Formula  Symmetry  Case  Theory  Remark  Result  observed
triclinic lutetium pyrogermanate  P$\bar{1}$, #2  Ge monovacancy (VGe), 2i, frac. coords. 0.3 0.33 0.73, growth conditions minimizing the defect's E$_{form}$  r2SCAN with HSE06 band edges  further charges may be stable  charge-state -2 formation energy (E$_F$ at the VB maximum) 10.68 eV; charge-state -3 formation energy (E$_F$ at the VB maximum) 13.53 eV; charge-state -4 formation energy (E$_F$ at the VB maximum) 16.39 eV  -
gamma-tellurium dioxide  -  F-on-O substitution (FO), on the 4a site, fractional coordinates 0.17, 0.25, 0.22  r2SCAN with HSE06 band edges  -  ZPL for capture of a valence-band hole (initial charge state -1) 2.46 eV; Franck–Condon shift for hole capture at charge -1 1.25 eV; E$_{em}$ (radiative h⁺ capture, initial charge -1) 1.21 eV; free-to-bound emission linewidth at 300 K (hole capture in charge state -1) 0.64 eV  -
orthorhombic NaAl$_5$Ti$_2$O$_{12}$ (100) surface  Pbam, #55  top layer O, then Ti, Al and 2 O, from the bulk band edges  HSE06  -  valence band maximum below the vacuum level 9.30 eV  -
cubic VIrGe (100) surface  F$\bar{4}$3m, #216  top layer VGe, then Ir, from the bulk band edges  r2SCAN  -  valence band maximum below the vacuum level 4.48 eV  -
monoclinic zinc tungstate (001) surface  P2$_1$/c, #14  top layer O, then O and ZnW, from the bulk band edges  HSE06  -  conduction band minimum below the vacuum level 6.19 eV  -
tetragonal Fe2NdSi2  No. 139  (001) surface, terminated by a half layer of Nd, with Si beneath  r2SCAN  -  work function φ 2.17 eV  -
triclinic La(H$_2$PO$_2$)$_3$·H$_2$O (010) surface  P$\bar{1}$, #2  top layer a half-occupied layer of H, then O, from the bulk band edges  HSE06  -  valence band maximum below the vacuum level 8.55 eV  -
orthorhombic SrCa$_3$Te$_4$ (201) surface  Cmmm, #65  top layer SrCa$_3$Te$_4$, then SrCa$_3$Te$_4$, from the bulk band edges  HSE06  -  valence band maximum below the vacuum level 4.88 eV  -
rock salt hafnium carbide (110) surface  Fm$\bar{3}$m, #225  top layer HfC, then HfC  r2SCAN  -  work function φ 3.55 eV  HfC (Fm-3m): work function = 3.3 eV (approximate value)
monoclinic Sr$_2$Hf$_3$O$_8$  C2/m, #12  La-on-Sr substitution (LaSr), at the chemical potential limit most favorable to the defect  r2SCAN with HSE06 band edges  further charges may be stable  charge-state +1 formation energy (E$_F$ at the VB maximum) -4.72 eV; charge-state 0 formation energy (E$_F$ at the VB maximum) 0.57 eV  -
orthorhombic Mg$_2$InSbN$_4$ (010) surface  Pmn2$_1$, #31  top layer Mg$_2$N$_2$, then InSbN  r2SCAN  -  surface energy 1.22 J m-2  -
tetragonal LiGeBO$_4$  I$\bar{4}$, #82  O monovacancy (VO)  r2SCAN with HSE06 band edges  further charges may be stable  (+1/+2) thermodynamic transition level above the valence band edge 2.58 eV; (+1/+2) thermodynamic transition level below the conduction band edge 4.20 eV; (0/+1) thermodynamic transition level above the valence band edge 2.84 eV; (0/+1) thermodynamic transition level below the conduction band edge 3.94 eV  -
Y3BiO7  P-1  (001) surface, ending in half a plane of Bi over O, from the bulk band edges  r2SCAN  -  valence band maximum below the vacuum level 5.70 eV  -
monoclinic Zr$_3$O$_3$N$_2$  Cm, #8  Zr monovacancy (VZr), on the 2a site, fractional coordinates 0, 0, 0  r2SCAN with HSE06 band edges  -  number of unpaired electrons (q = +2) 0.00; number of unpaired electrons (q = +1) 1; number of unpaired electrons (q = 0) 0.00; number of unpaired electrons (q = -4) 0.00  -
monoclinic aluminum niobate  -  N-on-O substitution (NO), Wyckoff site 4i, x = 0.27, y = 0, z = 0.17  HSE06  -  (+2/+3) thermodynamic transition level above the valence band edge 0.40 eV; (+2/+3) thermodynamic transition level below the conduction band edge 4.27 eV; (+1/+2) thermodynamic transition level above the valence band edge 1.32 eV; (+1/+2) thermodynamic transition level below the conduction band edge 3.35 eV; (-1/+1) thermodynamic transition level above the valence band edge 1.85 eV; (-1/+1) thermodynamic transition level below the conduction band edge 2.83 eV  -
Hf$_{1.5}$Nb$_{1.5}$Si$_2$  P4/mbm, #127  disordered solid solution  r2SCAN  -  alloy formation energy relative to the end members -32.5 meV atom⁻¹; enthalpic interaction parameter -0.217 eV per shared site; density 9.16 g/cm3; V/V$_{Vegard}$ − 1 -0.5 %  -